HSE06 predicts that BaSrPdAg3Ga4 (I212121) (remark: doubtful: the cells may differ in a second way, such as a distortion that only some of them made, so their differences needn't come from the stated change) has an E_mix (ref. Ba2PdAg3Ga4 and Sr2PdAg3Ga4, both P-4m2) of -3.882 meV atom⁻¹.

r²SCAN predicts that Ga8Ag6Pd2Sr3Ba (Fmm2, orthorhombic) (remark: doubtful: the cell and its end members may not have kept one structure) has an E_mix (ref. Ba2PdAg3Ga4 and Sr2PdAg3Ga4, both P-4m2) of 0.063 meV atom⁻¹.